Computed values

formula  space group  system  theory  remark  result  expt.
Co2P  Fm-3m  -  DFT-r2SCAN  -  density of states within about 0.2 eV of the Fermi energy 0.461 states/eV per atom; average vF 5.552 10⁵ m/s  -
NaCl-type TbN  -  -  DFT-PBE  doubtful  density of states within about 0.2 eV of the Fermi energy 1.038 states/eV per atom; degree of spin polarisation around EF -93.47 %  -
B2 FeCo  Pm-3m  -  DFT-PBEsol  -  density of states within about 0.2 eV of the Fermi energy 0.707 states/eV per atom; average vF 3.478 10⁵ m/s; degree of spin polarisation around EF -58.26 %; maximum site-projected spin moment 2.807 μB  ordered moment 2.9 μB (for Fe, ordered alloy, neutron diffraction and magnetometer)
AgBi  P4/mmm  -  DFT-PBE  -  density of states within about 0.2 eV of the Fermi energy 0.385 states/eV per atom; average vF 11.64 10⁵ m/s  -
NbMo  Cmmm  +3.6% shear strain between [010] and [001]  RPBE  -  density of states within about 0.2 eV of the Fermi energy 0.627 states/eV per atom; average vF 7.580 10⁵ m/s  -
ordered In0.5Al0.5  Cmmm  -  DFT-r2SCAN  -  density of states within about 0.2 eV of the Fermi energy 0.439 states/eV per atom; average vF 15.37 10⁵ m/s  -
Sr2FeNbO6  P4/mmm  -  PBE+rVV10L  -  density of states within about 0.2 eV of the Fermi energy 0.276 states/eV per atom; maximum site-projected spin moment 3.243 μB  -
IrO2  -  two-dimensional crystal, biaxially strained in plane by +0.5%  DFT-r2SCAN  -  density of states within about 0.2 eV of the Fermi energy 0.857 states/eV per atom; E_strain 1.003 meV atom⁻¹; average in-plane stress (tensile positive) 1.059 N/m  -
MgY4ScFe2  R-3m  on the lattice of MgY4ScOs2  DFT-PBE  -  density of states within about 0.2 eV of the Fermi energy 1.508 states/eV per atom; degree of spin polarisation around EF -46.05 %; maximum site-projected spin moment 1.909 μB  -
PtWS2Te2  P3m1  -  r²SCAN+rVV10  -  density of states within about 0.2 eV of the Fermi energy 0.490 states/eV per atom  -
ZrCoGe2  Pmc2_1  -  DFT-PBEsol  -  density of states within about 0.2 eV of the Fermi energy 0.610 states/eV per atom; degree of spin polarisation around EF -6.25 %; maximum site-projected spin moment 0.143 μB  -
TaNbC2  P-6m2  +1.6% biaxial strain in the (0001) plane  DFT-PBE  -  density of states within about 0.2 eV of the Fermi energy 0.425 states/eV per atom; average vF 6.363 10⁵ m/s  -
MoVS4  P-6m2  uniaxial [1-100] strain of +2%, laterally clamped  PBE+D3(BJ)  -  density of states within about 0.2 eV of the Fermi energy 0.301 states/eV per atom; degree of spin polarisation around EF -43.08 %; maximum site-projected spin moment 0.723 μB; E_strain 4.094 meV atom⁻¹; axial stress under uniaxial loading (tensile positive) 3.977 GPa  -
CrWN2  R-3m  -  DFT-PBEsol  not the ground state  density of states within about 0.2 eV of the Fermi energy 0.554 states/eV per atom; average vF 4.393 10⁵ m/s; degree of spin polarisation around EF 32.49 %; maximum site-projected spin moment 2.208 μB  -
simple cubic Sb  -  -  DFT-PBEsol  doubtful  density of states within about 0.2 eV of the Fermi energy 0.493 states/eV per atom  -
ZrCl3  P6_3/mcm  -  PBE+D3(BJ)  doubtful  density of states within about 0.2 eV of the Fermi energy 0.386 states/eV per atom  -
Nb3MoCrN5  P3m1  under 3 GPa  DFT-r2SCAN  -  density of states within about 0.2 eV of the Fermi energy 0.423 states/eV per atom  -
VSnSe4  -  two-dimensional crystal, uniaxially strained in-plane by +1%, normal to a shortest lattice vector  DFT-r2SCAN  -  density of states within about 0.2 eV of the Fermi energy 0.356 states/eV per atom  -
BaSrNbTiO6  P4mm  (001) in-plane biaxial strain of +2.4%  revPBE  -  density of states within about 0.2 eV of the Fermi energy 0.215 states/eV per atom  -
fluorite-type CoSi2  Fm-3m  -  DFT (LDA)  -  density of states within about 0.2 eV of the Fermi energy 0.333 states/eV per atom; average vF 7.623 10⁵ m/s  -
InCoO3  P6_3/mmc  -  DFT-r2SCAN  -  density of states within about 0.2 eV of the Fermi energy 0.888 states/eV per atom; degree of spin polarisation around EF -42.85 %; maximum site-projected spin moment 2.842 μB  -
TaNb5  P2/m  keeping the TaW5 lattice  DFT-PBE  -  density of states within about 0.2 eV of the Fermi energy 1.266 states/eV per atom  -
AlW2Mo3  Pm  -1% biaxial strain in the (100) plane  DFT-PBEsol  -  density of states within about 0.2 eV of the Fermi energy 0.531 states/eV per atom; E_strain 4.643 meV atom⁻¹; average in-plane stress (σxx + σyy)/2 (tensile > 0) -4.757 GPa  -
Mn3Fe3Sn2  P4mm  -  DFT-PBE  -  density of states within about 0.2 eV of the Fermi energy 0.691 states/eV per atom; degree of spin polarisation around EF -5.50 %; maximum site-projected spin moment 2.443 μB  -